Relaxed structures from a DFT study of Si on Al's site near the interface of amorphous Al2O3 on amorphous SiO2

They can include metastable forms and reference structures, such as a clean host or a free molecule. Learned potentials proposed many of the starting structures, and made any amorphous part.

A periodic cell (Al51O148Si36, net moment 1 μB), relaxed in r2SCAN:
235
Lattice="11 0 0 0 11 0 0 0 24.3453" pbc="T T T"
Al 2.411 8.369 0.027
Al 5.333 0.98 0.121
Al 2.471 2.927 0.137
O 2.851 6.343 0.176
Si 7.144 7.349 0.214
O 4.215 8.663 0.335
O 0.928 2.013 0.419
Si 8.884 5.075 0.415
O 4.019 2.124 0.476
Al 5.973 4.749 0.565
O 2.44 10.283 0.591
Al 0.948 0.179 0.755
Si 10.518 2.782 0.937
O 7.641 4.283 1.128
O 6.083 6.481 1.147
O 9.424 1.66 1.183
Al 9.865 7.71 1.214
O 8.106 8.248 1.216
O 9.566 5.969 1.611
Al 3.888 9.938 1.638
O 5.137 0.187 1.734
O 1.873 7.983 1.685
O 2.615 3.671 1.774
Al 2.365 6.291 1.928
O 5.423 4.056 2.067
Al 4.152 2.897 2.173
O 10.907 3.481 2.359
O 0.622 10.843 2.485
Al 8.495 1.26 2.596
O 10.52 8.495 2.583
O 7.513 10.819 2.729
Al 7.405 9.071 2.789
O 1.138 5.48 2.903
Al 5.419 6.761 2.887
O 5.771 8.465 2.855
Al 1.266 9.156 2.882
Al 7.107 4.093 3.018
Al 10.301 5.14 3.008
O 7.089 2.252 3.123
Al 1.526 3.67 3.232
O 3.669 6.41 3.174
O 3.064 9.845 3.189
Al 5.915 0.849 3.262
O 4.412 1.972 3.642
O 8.764 4.356 3.669
Al 0.35 0.827 3.933
O 9.641 1.362 3.935
O 1.653 1.986 3.901
O 6.359 5.604 3.908
O 8.364 8.38 4.068
O 10.143 6.268 4.317
Al 10.18 7.998 4.332
O 2.763 4.068 4.449
O 0.971 8.521 4.516
Al 3.861 10.264 4.701
O 5.555 10.802 4.668
Al 3.043 5.755 4.806
Al 3.175 2.331 5.013
Al 9.42 2.384 5.384
O 10.864 3.38 5.358
Al 9.129 5.184 5.356
O 0.265 10.872 5.456
O 3.001 0.528 5.608
O 3.549 8.787 5.635
O 4.419 5.698 5.831
Al 6.222 5.937 5.757
Al 7.874 8.216 5.791
O 8.373 3.641 6.049
O 7.993 6.385 5.991
Al 1.859 8.312 5.988
O 1.991 6.57 6.138
O 6.095 7.732 6.137
O 7.974 10.043 6.099
Al 6.499 0.025 6.226
O 9.826 8.346 6.175
Al 9.694 10.422 6.436
Al 1.606 0.141 6.604
O 6.552 1.664 6.608
O 9.524 1.242 6.704
O 3.544 2.957 6.698
O 10.293 5.489 6.728
Al 4.722 8.504 6.913
Al 10.999 3.941 7.005
O 6.115 4.597 7.033
Al 7.116 3.161 7.158
Al 4.355 4.547 7.285
O 5.595 9.987 7.26
O 1.675 9.506 7.367
Al 9.818 6.917 7.628
O 1.27 1.462 7.698
O 1.563 4.234 7.678
Al 1.856 5.947 7.875
O 10.107 10.494 8.181
Al 10.51 1.321 8.326
Al 2.528 2.803 8.257
O 3.567 5.882 8.345
O 10.136 3.12 8.353
O 0.462 6.971 8.465
O 8.757 8.127 8.52
O 3.992 8.759 8.547
O 8.716 5.703 8.753
O 7.373 3.293 8.962
O 4.26 3.62 8.988
Al 2.42 9.387 9.028
Al 5.697 9.622 9.007
Al 8.923 9.721 9.227
Al 8.992 4.053 9.337
O 7.313 10.408 9.323
Al 7.734 7.004 9.409
O 6.216 7.932 9.635
O 5.044 0.136 9.721
Al 5.844 3.657 9.839
O 1.926 2.731 9.942
O 2.415 10.863 9.983
Al 3.729 5.34 10.139
O 10.825 1.048 10.175
O 1.761 5.459 10.153
Al 0.68 6.885 10.243
O 1.895 8.214 10.323
O 5.626 5.297 10.406
Al 6.661 0.662 10.516
Al 1.572 1.245 10.822
O 9.515 9.878 10.836
O 8.285 1.239 10.935
O 9.787 4.159 10.889
O 5.91 2.419 11.117
O 7.783 6.755 11.144
O 4.005 6.871 11.14
Al 4.019 10.837 11.117
Si 9.645 0.426 11.204
Al 5.862 6.981 11.234
O 10.326 7.264 11.189
Al 1.513 3.966 11.268
Si 2.934 7.989 11.635
O 3.317 4.159 11.689
O 3.692 9.331 11.891
O 5.809 10.928 11.948
O 3.08 0.988 12.08
Si 9.059 7.085 12.149
O 0.939 2.379 12.198
O 7.59 3.997 12.234
Si 9.174 4.299 12.385
Si 6.433 2.978 12.607
O 0.899 4.974 12.589
O 10.186 0.627 12.716
O 2.001 7.392 12.791
O 6.024 7.78 12.799
O 9.262 5.76 13.05
O 8.597 8.265 13.149
Si 10.78 2.018 13.314
O 5.308 3.886 13.34
Si 3.7 4.036 13.286
O 9.725 3.206 13.408
Si 6.097 0.259 13.506
O 6.856 1.708 13.521
Si 1.634 5.994 13.567
Si 3.242 1.113 13.712
Si 7.1 8.43 13.799
O 3.113 2.698 14.016
O 3.059 5.315 14.053
O 6.907 10.033 14.129
O 4.656 0.507 14.197
O 2.133 0.219 14.464
O 0.666 6.415 14.77
O 0.153 1.76 14.857
O 7.065 7.738 15.263
Si 1.057 0.651 15.596
O 0.23 10.398 16.147
Si 10.962 6.544 16.196
O 9.78 5.458 16.44
O 10.319 8.017 16.426
O 1.823 1.33 16.823
Si 6.866 7.86 16.852
O 5.394 7.298 17.226
O 1.111 6.315 17.301
O 7.072 9.439 17.309
Si 10.671 9.36 17.25
O 8.149 1.207 17.61
O 7.798 6.761 17.593
O 1.673 3.769 17.672
Si 8.824 5.532 17.754
O 8.155 4.034 17.93
O 3.197 8.334 17.908
Si 1.842 2.244 18.13
O 9.431 9.993 18.05
Si 7.95 10.607 18.076
O 3.41 5.697 18.247
Si 1.849 5.263 18.252
Si 4.21 7.119 18.274
O 0.702 8.997 18.427
Si 7.982 2.548 18.58
O 3.266 2.036 18.877
O 9.734 6.017 19.011
Si 2.195 9.005 18.976
O 0.708 1.738 19.203
O 6.494 2.303 19.211
O 2.612 10.525 19.226
O 7.267 10.789 19.551
O 1.134 5.262 19.719
O 4.711 7.259 19.828
Si 3.302 0.793 19.919
O 9.021 2.495 19.854
Si 6.309 0.971 20.138
O 4.807 0.419 20.229
Si 10.688 5.755 20.29
O 2.333 8.13 20.335
Si 0.756 1.365 20.796
Si 3.659 7.521 21.042
O 10.932 0.05 21.229
O 2.34 1.199 21.188
Si 9.562 3.152 21.243
O 9.807 4.718 21.157
O 10.977 6.914 21.343
O 6.61 1.375 21.644
O 0.019 2.538 21.624
O 3.349 6.194 21.903
O 4.304 8.62 22.034
O 9.864 8.985 22.232
O 8.511 2.909 22.45
Si 10.09 10.543 22.537
Si 0.005 7.889 22.617
O 8.679 0.299 22.729
Si 7.682 1.56 22.815
O 1.506 8.405 22.922
O 2.427 4.078 23.24
Si 3.398 5.359 23.283
Si 5.084 9.111 23.331
O 5.198 10.68 23.362
O 6.484 8.288 23.463
O 4.917 4.87 23.59
O 8.041 6.156 23.849
O 10.857 10.63 23.94
O 10.53 7.294 24.047
O 6.851 1.756 24.184
O 10.033 4.017 24.319

A periodic cell (Al51O148Si36, charge +1), relaxed in r2SCAN:
235
Lattice="11 0 0 0 11 0 0 0 24.3453" pbc="T T T"
Al 2.41 8.37 0.026
Al 5.328 0.987 0.114
Al 2.461 2.931 0.148
O 2.859 6.341 0.196
Si 7.139 7.344 0.224
O 0.924 2.012 0.433
Si 8.888 5.078 0.42
O 4.207 8.678 0.355
O 3.998 2.111 0.488
Al 5.982 4.742 0.564
O 2.43 10.31 0.59
Al 0.926 0.178 0.762
Si 10.515 2.784 0.946
O 7.646 4.281 1.13
O 9.422 1.665 1.194
O 6.079 6.472 1.157
Al 9.862 7.713 1.218
O 8.101 8.242 1.225
O 9.563 5.972 1.618
Al 3.869 9.969 1.626
O 5.136 0.197 1.734
O 1.873 7.994 1.686
O 2.611 3.667 1.786
Al 2.365 6.306 1.939
O 5.428 4.039 2.059
Al 4.146 2.897 2.173
O 10.911 3.481 2.365
O 0.622 10.846 2.495
Al 8.494 1.259 2.603
O 10.522 8.499 2.587
O 7.514 10.815 2.73
Al 7.409 9.065 2.799
O 1.14 5.483 2.902
Al 5.419 6.751 2.893
O 5.786 8.447 2.883
Al 1.266 9.16 2.887
Al 7.113 4.089 3.011
Al 10.3 5.139 3.008
O 7.087 2.248 3.127
Al 1.523 3.673 3.244
O 3.667 6.41 3.185
O 3.07 9.85 3.186
Al 5.914 0.846 3.264
O 4.41 1.97 3.637
O 8.765 4.355 3.663
Al 0.351 0.83 3.939
O 9.641 1.36 3.938
O 1.655 1.985 3.902
O 6.357 5.589 3.903
O 8.376 8.378 4.071
O 10.154 6.263 4.318
Al 10.189 7.991 4.335
O 2.762 4.069 4.455
O 0.984 8.511 4.516
Al 3.867 10.252 4.702
O 5.557 10.797 4.664
Al 3.044 5.753 4.826
Al 3.177 2.323 5.012
O 10.87 3.392 5.342
Al 9.43 2.386 5.386
Al 9.14 5.181 5.358
O 0.269 10.862 5.449
O 3.001 0.515 5.599
O 3.556 8.773 5.63
O 4.431 5.701 5.826
Al 6.233 5.934 5.756
Al 7.887 8.214 5.796
O 8.382 3.64 6.04
O 8 6.383 5.978
Al 1.864 8.301 5.996
O 6.106 7.729 6.143
O 7.983 10.043 6.088
Al 6.507 0.02 6.222
O 2.002 6.564 6.158
O 9.838 8.35 6.169
Al 9.701 10.42 6.439
Al 1.608 0.131 6.6
O 6.572 1.665 6.568
O 9.54 1.241 6.699
O 3.562 2.944 6.685
O 10.3 5.489 6.729
Al 4.731 8.501 6.913
Al 0.017 3.945 6.997
O 6.125 4.588 7.013
Al 7.127 3.156 7.149
Al 4.367 4.542 7.281
O 5.598 9.987 7.252
O 1.685 9.501 7.362
Al 9.829 6.914 7.637
O 1.282 1.46 7.681
O 1.587 4.226 7.655
Al 1.868 5.932 7.927
Al 2.546 2.796 8.249
O 10.119 10.493 8.177
Al 10.527 1.323 8.328
O 10.149 3.122 8.338
O 3.596 5.881 8.337
O 0.469 6.983 8.463
O 8.756 8.131 8.503
O 3.994 8.756 8.534
O 8.719 5.707 8.746
O 7.384 3.291 8.946
O 4.278 3.607 8.968
Al 2.43 9.391 9.031
Al 5.707 9.625 9.004
Al 8.932 9.722 9.225
Al 9.003 4.054 9.327
O 7.323 10.412 9.308
Al 7.742 7.009 9.409
O 6.221 7.934 9.619
O 5.055 0.14 9.709
Al 5.857 3.658 9.831
O 1.935 2.732 9.927
O 2.428 10.876 9.963
Al 3.75 5.344 10.136
O 1.768 5.467 10.094
O 10.84 1.051 10.165
Al 0.683 6.895 10.249
O 1.903 8.217 10.318
O 5.639 5.302 10.386
Al 6.673 0.667 10.51
Al 1.585 1.252 10.823
O 9.525 9.884 10.83
O 8.3 1.246 10.914
O 9.808 4.167 10.872
O 5.919 2.419 11.102
O 7.783 6.764 11.14
O 4.012 6.871 11.135
Al 4.035 10.851 11.113
Si 9.657 0.433 11.198
Al 1.515 3.974 11.245
Al 5.87 6.988 11.233
O 10.316 7.278 11.171
Si 2.947 7.997 11.631
O 3.32 4.173 11.662
O 3.715 9.335 11.861
O 5.819 10.939 11.938
O 3.075 0.984 12.076
Si 9.06 7.095 12.148
O 0.948 2.398 12.186
O 7.604 3.997 12.199
Si 9.186 4.306 12.368
O 0.906 5.02 12.536
Si 6.444 2.988 12.592
O 10.204 0.638 12.705
O 2.008 7.416 12.789
O 6.027 7.791 12.793
O 9.268 5.765 13.036
O 8.598 8.27 13.148
Si 10.792 2.029 13.309
O 5.317 3.905 13.307
Si 3.708 4.048 13.263
O 9.737 3.217 13.394
Si 6.107 0.27 13.5
O 6.865 1.72 13.508
Si 1.635 6.01 13.552
Si 3.247 1.121 13.711
Si 7.1 8.439 13.801
O 3.126 2.711 13.993
O 3.059 5.323 14.026
O 6.916 10.045 14.12
O 4.664 0.518 14.184
O 2.144 0.235 14.477
O 0.165 1.772 14.85
O 0.663 6.408 14.758
O 7.055 7.751 15.264
Si 1.057 0.662 15.603
O 0.227 10.407 16.143
Si 10.965 6.546 16.19
O 9.783 5.461 16.439
O 10.327 8.021 16.417
O 1.806 1.339 16.842
Si 6.865 7.869 16.855
O 5.397 7.306 17.24
Si 10.67 9.364 17.246
O 1.117 6.318 17.291
O 7.07 9.447 17.313
O 8.151 1.214 17.622
O 7.803 6.769 17.587
O 1.663 3.774 17.696
Si 8.822 5.536 17.75
O 8.152 4.039 17.931
O 3.202 8.346 17.928
O 9.43 9.995 18.051
Si 7.95 10.612 18.082
Si 1.829 2.249 18.151
Si 1.849 5.273 18.256
O 3.411 5.706 18.256
Si 4.212 7.126 18.284
O 0.701 8.999 18.425
Si 7.977 2.556 18.584
O 3.253 2.038 18.899
O 9.728 6.014 19.014
Si 2.188 9.009 18.987
O 0.697 1.742 19.229
O 6.487 2.309 19.216
O 2.595 10.528 19.259
O 7.264 10.795 19.559
O 1.138 5.292 19.727
O 4.707 7.262 19.846
Si 3.292 0.797 19.941
O 9.009 2.511 19.869
Si 6.301 0.977 20.14
O 4.8 0.424 20.247
Si 10.686 5.769 20.289
O 2.321 8.13 20.349
Si 0.746 1.365 20.819
Si 3.647 7.519 21.047
O 2.332 1.205 21.216
O 9.824 4.729 21.176
O 10.93 0.048 21.266
Si 9.557 3.168 21.252
O 10.958 6.939 21.34
O 6.599 1.387 21.65
O -0.001 2.532 21.653
O 3.342 6.196 21.922
O 4.277 8.614 22.062
O 9.829 8.992 22.266
O 8.497 2.94 22.463
Si 10.981 7.896 22.622
Si 10.066 10.55 22.559
O 8.667 0.328 22.758
Si 7.668 1.589 22.816
O 1.48 8.415 22.942
O 2.414 4.083 23.259
Si 3.394 5.357 23.293
Si 5.076 9.109 23.34
O 5.203 10.677 23.375
O 6.47 8.279 23.48
O 4.908 4.854 23.606
O 8.028 6.147 23.858
O 10.818 10.618 23.977
O 10.515 7.281 24.051
O 6.827 1.794 24.186
O 10.039 4.021 24.332

A periodic cell (Al51O148Si36, charge +1), relaxed in r2SCAN:
235
Lattice="11 0 0 0 11 0 0 0 24.3453" pbc="T T T"
Al 2.455 8.308 0.03
Al 5.276 1.014 0.133
Al 2.418 2.835 0.097
O 10.762 9.964 0.141
O 1.189 1.66 0.202
O 2.906 6.306 0.172
Si 7.201 7.473 0.216
O 4.282 8.534 0.285
O 4.061 2.217 0.533
Al 6.308 4.764 0.535
O 2.536 10.086 0.64
Al 1.107 0.088 0.829
Si 9.455 3.445 1.091
Al 10.058 8.333 1.06
O 8.172 8.481 1.111
O 9.187 1.885 1.178
O 6.285 6.51 1.197
O 7.922 4.187 1.274
O 9.744 6.415 1.504
O 1.682 7.885 1.61
O 5.139 0.201 1.743
O 2.536 3.792 1.703
Al 4.105 9.753 1.686
Al 2.338 6.219 1.883
O 5.533 4.142 2.004
Al 4.134 3.097 2.117
O 10.608 3.784 2.217
Al 8.433 1.325 2.645
O 0.794 10.861 2.556
O 5.691 8.566 2.654
O 10.482 8.748 2.662
Al 7.375 9.158 2.732
O 7.472 10.893 2.749
Al 5.407 6.8 2.82
Al 10.23 5.451 2.941
O 1.087 5.556 2.926
Al 1.338 9.147 2.894
Al 1.367 3.747 3.123
Al 7.102 4.176 3.078
O 3.652 6.457 3.116
O 7.059 2.328 3.24
O 3.139 9.7 3.17
Al 5.827 0.958 3.27
O 4.353 2.104 3.569
O 8.718 4.612 3.681
O 1.543 2.097 3.8
Al 0.332 0.859 3.911
O 9.632 1.424 3.915
O 6.305 5.699 3.916
O 8.256 8.413 4.027
Al 10.147 8.146 4.332
O 2.674 4.134 4.354
O 10.139 6.429 4.355
O 0.988 8.559 4.528
Al 3.805 10.29 4.685
O 5.477 10.88 4.658
Al 2.994 5.792 4.772
Al 3.072 2.418 4.917
Al 9.112 5.285 5.346
Al 9.417 2.413 5.404
O 10.863 3.377 5.383
O 0.194 10.92 5.442
O 2.882 0.576 5.485
O 3.519 8.838 5.656
O 4.378 5.716 5.789
Al 6.181 5.999 5.753
Al 7.828 8.284 5.767
O 8.351 3.694 5.993
O 7.967 6.463 6.025
Al 1.838 8.338 6.008
O 1.977 6.6 6.141
O 6.044 7.793 6.101
O 9.773 8.477 6.137
O 7.911 10.112 6.06
Al 6.444 0.09 6.215
Al 9.636 10.461 6.439
Al 1.547 0.175 6.569
O 6.508 1.731 6.581
O 3.477 2.991 6.619
O 9.464 1.276 6.721
O 10.278 5.528 6.711
Al 4.697 8.562 6.915
Al 10.974 3.975 7.005
O 6.088 4.642 6.999
Al 7.106 3.217 7.127
Al 4.322 4.554 7.236
O 5.563 10.042 7.261
O 1.65 9.554 7.358
Al 9.787 6.927 7.639
O 1.244 1.483 7.682
O 1.538 4.258 7.672
Al 1.84 5.963 7.881
Al 2.505 2.822 8.23
O 10.079 10.527 8.178
Al 10.488 1.35 8.332
O 10.111 3.15 8.346
O 3.558 5.884 8.321
O 0.445 7.01 8.44
O 8.743 8.153 8.505
O 3.964 8.788 8.538
O 8.713 5.723 8.746
O 7.353 3.33 8.932
O 4.243 3.592 8.919
Al 2.398 9.434 9.023
Al 5.682 9.646 9.007
Al 8.916 9.741 9.235
Al 8.973 4.07 9.346
O 7.299 10.411 9.328
Al 7.722 7.024 9.392
O 6.194 7.933 9.584
O 5.033 0.156 9.718
Al 5.809 3.654 9.804
O 1.904 2.754 9.924
O 2.407 10.906 9.972
Al 3.701 5.357 10.118
O 1.737 5.489 10.116
O 10.816 1.075 10.172
Al 0.66 6.918 10.225
O 1.869 8.249 10.3
O 5.587 5.294 10.369
Al 6.651 0.675 10.516
Al 1.562 1.275 10.824
O 9.518 9.903 10.836
O 8.279 1.257 10.914
O 9.792 4.166 10.887
O 5.907 2.426 11.09
O 7.749 6.747 11.118
O 3.977 6.89 11.097
O 10.281 7.277 11.14
Al 4.009 10.867 11.118
Si 9.639 0.452 11.205
Al 1.484 3.987 11.246
Al 5.83 6.982 11.188
Si 2.918 8.013 11.606
O 3.298 4.173 11.653
O 3.682 9.349 11.858
O 5.795 10.942 11.943
O 3.054 0.992 12.097
Si 9.029 7.093 12.119
O 0.931 2.401 12.201
O 7.601 3.99 12.221
Si 9.181 4.309 12.388
Si 6.437 2.978 12.585
O 0.891 5.009 12.562
O 10.173 0.656 12.718
O 5.98 7.808 12.729
O 1.983 7.418 12.76
O 9.252 5.781 13.031
O 8.558 8.283 13.097
Si 3.697 4.047 13.25
Si 10.783 2.033 13.332
O 5.303 3.887 13.298
O 9.743 3.236 13.429
Si 6.087 0.263 13.504
O 6.859 1.707 13.501
Si 1.644 6.015 13.539
Si 3.232 1.133 13.73
Si 7.058 8.422 13.747
O 3.104 2.725 14.004
O 3.075 5.341 14.005
O 6.868 10.015 14.126
O 4.655 0.536 14.198
O 2.154 0.241 14.526
O 0.708 6.427 14.768
O 0.158 1.744 14.876
O 7.018 7.633 15.16
Si 1.021 0.606 15.626
O 0.181 10.313 16.078
Si 0.02 6.44 16.204
O 9.824 5.349 16.356
O 10.414 7.903 16.547
Si 6.883 7.739 16.754
O 1.696 1.183 16.961
O 5.417 7.205 17.194
O 7.171 9.314 17.155
O 1.162 6.11 17.287
Si 10.736 9.307 17.268
O 7.814 6.617 17.467
O 8.217 1.099 17.634
Si 8.827 5.383 17.637
O 8.159 3.892 17.834
O 1.681 3.582 17.882
O 3.24 8.251 17.919
Si 7.981 10.471 17.995
O 9.474 9.887 18.08
Si 1.845 2.039 18.297
Si 1.896 5.122 18.306
O 3.449 5.596 18.282
Si 4.252 7.024 18.264
O 0.829 9.108 18.439
Si 8.091 2.449 18.592
O 3.327 1.849 18.93
O 9.72 5.822 18.924
Si 2.298 8.938 19.029
O 6.685 2.184 19.384
O 7.157 10.556 19.389
O 0.822 1.445 19.453
O 2.858 10.356 19.506
O 9.21 2.538 19.802
O 1.155 5.223 19.762
O 4.788 7.192 19.808
Si 3.437 0.728 20.094
Si 6.478 0.784 20.193
Si 10.672 5.694 20.203
O 2.37 7.955 20.33
O 4.942 0.52 20.518
Si 3.751 7.45 21.029
Si 0.928 1.342 21.095
O 10.873 7.035 21.068
Si 9.659 3.151 21.244
O 9.843 4.748 21.227
O 2.527 1.213 21.373
O 7.161 0.802 21.626
O 0.136 2.623 21.645
O 0.247 0.121 21.936
O 3.514 6.159 21.952
O 4.332 8.638 21.97
O 9.9 9.041 22.258
O 8.591 2.802 22.415
Si 0.054 7.901 22.371
Si 7.828 1.457 22.908
O 1.497 8.307 22.916
Si 10.193 10.458 22.964
O 2.618 4.028 23.23
O 8.919 0.329 23.333
Si 3.571 5.306 23.326
Si 5.084 9.115 23.29
O 6.516 8.352 23.43
O 5.13 10.684 23.407
O 5.117 4.928 23.66
O 8.041 6.261 23.821
O 10.461 7.144 23.769
O 6.761 1.822 24.059
O 9.987 4.355 24.148
Si 9.554 5.888 24.311

A periodic cell (Al51O148Si36, charge +1), relaxed in r2SCAN:
235
Lattice="11 0 0 0 11 0 0 0 24.3453" pbc="T T T"
O 10.086 3.996 0.027
O 2.874 6.255 0.145
Al 2.426 8.145 0.088
Al 5.238 0.992 0.189
Al 2.462 3.03 0.195
Si 7.137 7.31 0.209
Si 8.912 5.044 0.424
O 4.226 8.56 0.351
O 0.996 2.032 0.555
Al 6.005 4.686 0.564
O 3.916 2.124 0.654
O 2.441 10.137 0.681
Al 1.028 0.148 0.78
Si 10.558 2.773 1.017
O 6.087 6.429 1.143
O 9.441 1.667 1.214
O 7.675 4.248 1.155
Al 9.854 7.681 1.216
O 8.092 8.204 1.227
O 9.573 5.942 1.632
O 2.651 4.022 1.7
O 1.858 7.731 1.735
Al 3.934 9.821 1.659
O 5.111 0.139 1.772
Al 2.377 5.949 1.946
O 5.452 4.035 2.091
Al 4.04 3.057 2.283
O 10.912 3.498 2.435
O 0.666 10.763 2.492
Al 8.496 1.233 2.597
O 10.511 8.489 2.568
O 7.504 10.804 2.705
O 5.741 8.432 2.828
Al 1.312 9.027 2.84
Al 7.375 9.058 2.771
Al 5.41 6.711 2.864
Al 7.119 4.068 3.02
Al 10.282 5.162 3.047
O 7.104 2.228 3.158
O 1.13 5.431 3.211
O 3.691 6.298 3.175
O 3.09 9.718 3.202
Al 5.888 0.854 3.253
O 4.407 1.991 3.644
O 8.774 4.286 3.731
Al 1.216 3.623 3.766
Al 0.368 0.702 3.929
O 9.685 1.335 3.913
O 6.398 5.604 3.907
O 1.642 1.899 3.974
O 8.336 8.43 4.076
O 10 6.324 4.29
Al 10.159 8.039 4.323
O 2.793 3.977 4.497
O 0.965 8.477 4.508
Al 3.873 10.185 4.698
O 5.547 10.794 4.658
Al 3.005 5.712 4.796
Al 3.231 2.245 5.045
O 10.97 3.473 5.23
Al 9.456 2.447 5.285
Al 9.07 5.256 5.373
O 0.279 10.8 5.462
O 3.027 0.455 5.613
Al 6.195 5.959 5.747
O 3.534 8.741 5.66
O 4.407 5.666 5.805
Al 7.863 8.252 5.802
O 7.957 6.425 6.039
Al 1.837 8.269 5.994
O 8.491 3.673 6.11
O 6.067 7.758 6.116
O 7.975 10.081 6.103
Al 6.489 0.04 6.215
O 1.99 6.533 6.16
O 9.815 8.37 6.166
Al 9.693 10.468 6.422
O 6.618 1.691 6.531
Al 1.619 0.093 6.608
O 9.627 1.314 6.618
O 3.595 2.892 6.713
O 10.307 5.527 6.681
Al 4.714 8.513 6.936
Al 0.007 3.983 6.969
O 6.137 4.58 6.978
Al 7.167 3.172 7.142
Al 4.377 4.524 7.268
O 5.586 10.007 7.256
O 1.671 9.47 7.381
O 1.593 4.213 7.614
Al 9.836 6.943 7.623
O 1.3 1.447 7.666
Al 1.882 5.919 7.931
Al 2.55 2.783 8.243
O 10.077 10.557 8.159
Al 10.546 1.355 8.306
O 10.177 3.154 8.324
O 3.613 5.878 8.324
O 0.472 6.972 8.457
O 8.77 8.153 8.507
O 3.998 8.769 8.561
O 8.743 5.726 8.735
O 7.403 3.308 8.94
O 4.295 3.621 8.974
Al 2.424 9.382 9.048
Al 5.702 9.64 9.011
Al 8.925 9.749 9.217
Al 9.02 4.075 9.321
O 7.314 10.426 9.314
Al 7.758 7.025 9.405
O 6.23 7.942 9.611
O 5.05 0.157 9.715
Al 5.876 3.665 9.831
O 1.946 2.731 9.919
O 2.419 10.873 9.97
Al 3.77 5.338 10.124
O 1.778 5.456 10.064
O 10.843 1.077 10.15
Al 0.684 6.882 10.244
O 1.903 8.203 10.328
O 5.656 5.309 10.383
Al 6.67 0.678 10.519
Al 1.586 1.256 10.824
O 9.542 9.902 10.812
O 8.302 1.255 10.912
O 9.809 4.175 10.87
O 5.93 2.428 11.102
O 7.792 6.769 11.134
O 4.016 6.864 11.133
Al 4.034 10.854 11.117
Si 9.665 0.45 11.184
Al 1.528 3.979 11.239
Al 5.878 6.993 11.227
O 10.322 7.283 11.166
Si 2.954 7.989 11.638
O 3.327 4.174 11.66
O 3.726 9.329 11.85
O 5.817 10.946 11.943
O 3.068 0.976 12.085
Si 9.067 7.103 12.144
O 0.955 2.413 12.182
O 7.609 4.003 12.206
Si 9.191 4.314 12.369
O 0.914 5.048 12.51
Si 6.449 2.994 12.598
O 10.218 0.649 12.69
O 2.026 7.426 12.813
O 6.035 7.796 12.787
O 9.274 5.773 13.034
O 8.604 8.28 13.139
Si 10.801 2.036 13.306
O 5.319 3.909 13.309
Si 3.709 4.047 13.264
O 9.749 3.227 13.392
Si 6.108 0.273 13.505
O 6.866 1.724 13.511
Si 1.635 6.015 13.558
Si 3.246 1.118 13.722
Si 7.107 8.442 13.798
O 3.128 2.709 13.992
O 3.053 5.316 14.028
O 6.92 10.047 14.12
O 4.666 0.517 14.19
O 2.148 0.236 14.496
O 0.166 1.769 14.846
O 0.654 6.39 14.765
O 7.068 7.749 15.258
Si 1.054 0.665 15.617
Si 10.95 6.543 16.198
O 0.223 10.413 16.163
O 10.321 8.024 16.416
O 9.764 5.462 16.452
Si 6.853 7.864 16.848
O 1.795 1.357 16.851
O 5.374 7.303 17.2
O 1.096 6.322 17.306
O 7.054 9.442 17.311
Si 10.659 9.363 17.258
O 7.78 6.762 17.592
O 8.135 1.211 17.652
O 1.647 3.785 17.714
Si 8.797 5.526 17.76
O 8.122 4.03 17.936
O 3.18 8.344 17.912
O 9.411 9.988 18.055
Si 7.929 10.604 18.093
Si 1.806 2.26 18.167
Si 1.829 5.283 18.277
O 3.392 5.714 18.269
Si 4.201 7.132 18.263
O 0.683 8.99 18.441
Si 7.952 2.555 18.613
O 3.222 2.042 18.928
O 9.693 5.988 19.036
Si 2.178 9.002 18.988
O 0.66 1.758 19.23
O 6.466 2.297 19.25
O 2.589 10.524 19.241
O 7.224 10.773 19.562
O 1.113 5.304 19.747
O 4.727 7.288 19.81
O 8.977 2.537 19.903
Si 3.258 0.79 19.956
Si 6.278 0.958 20.164
O 4.766 0.435 20.286
Si 10.658 5.774 20.312
O 2.337 8.126 20.351
Si 0.693 1.362 20.815
Si 3.682 7.525 21.029
O 10.83 0.057 21.216
O 2.272 1.167 21.218
O 9.817 4.738 21.228
Si 9.526 3.176 21.295
O 10.914 6.98 21.327
O 6.609 1.331 21.675
O 10.967 2.524 21.677
O 3.42 6.178 21.884
O 4.313 8.621 22.037
O 9.846 9.017 22.365
O 8.459 2.941 22.506
Si 10.984 7.885 22.65
Si 10.069 10.589 22.585
O 8.659 0.334 22.866
Si 7.635 1.581 22.868
O 1.495 8.336 23
O 2.478 4.019 23.166
Si 3.446 5.305 23.235
Si 5.064 9.086 23.354
O 6.48 8.274 23.479
O 5.135 10.661 23.457
O 4.953 4.795 23.587
O 8.035 6.103 23.864
O 10.934 10.746 23.919
O 10.49 7.221 24.05
O 6.739 1.808 24.208
